First-principles data

In₃Al₂GaN₆ (Cm) by PBEsol+D3 => volume 13.0 Å³/atom